DFT results

rev-vdW-DF2 predicts that the reaction Ru(EtCp)(dmpd)* → Ru(dmpd)* + (EtCp)* on Ru(10-15) precovered with 5.9 O per nm² (1.69 nm² cell, dmpd: 2,4-dimethylpentadienyl) (remark: this method missed its lab check on clean surfaces' barriers; the barrier may be far too high, as the path may not begin at the reactant's lowest pose; the layer rearranges into a higher form than its reference, and a lower one may exist; the search may have missed a lower arrangement of the layer) has an energy of the transition state relative to the gas-phase reactant of -0.66 eV.

RPBE//rev-vdW-DF2 gives the reaction MoO2(acac)2* → MoO2(acac)* + acac* on Mo(110) precovered with 4.6 H per nm² (1.75 nm² cell, acac: acetylacetonate) (remark: the barrier may be too high, as the path starts above the reactants' lowest state; only an estimate, as no saddle converged; further bonds break past the saddle) an energy of the transition state relative to the gas-phase reactant of -1.75 eV and an energy of the transition state less that on the clean surface, both relative to the gas of 0.77 eV.

r2SCAN+rVV10//rev-vdW-DF2 predicts that the Rh(acac)3* → Rh(CH3C(O)CHC(CH2)O)(acac)2* + H* step on rhodium (211) bearing 5.6 adsorbed CO per nm² (1.78 nm² cell, acac: acetylacetonate) (remark: the same calculation in rev-vdW-DF2 missed its lab check on clean surfaces' barriers; any barrier to entering the layer is left out; the slab's lower magnetic state isn't used) has an energy of the transition state relative to the gas-phase reactant of -2.82 eV.

r2SCAN+rVV10//rev-vdW-DF2 predicts that the reaction Ir(CH2CHCH2)(CO)3* → Ir(CH2CCH2)(CO)3* + H* on Ir(211) precovered with 7.7 CO per nm² (1.82 nm² cell) (remark: the same calculation in rev-vdW-DF2 missed its lab check on clean surfaces' barriers) has an energy of the transition state relative to the gas-phase reactant of -3.29 eV and an energy of the transition state less that on the clean surface, both relative to the gas of 1.41 eV.